| compound | symmetry | theory | formation energy [eV/atom] |
|---|---|---|---|
| AlGa2Ta | I-4m2 | SCAN | -0.31 |
| BaO3Sn | R-3 | GGA-PBEsol | -2.22 |
| ScZn2SbS6 | R3 | MACE-MPA-0 (machine-learned potential) | -0.63 |
| IrNi2Sr2 | Immm | PET-OMat-S (machine-learned potential) | -0.14 |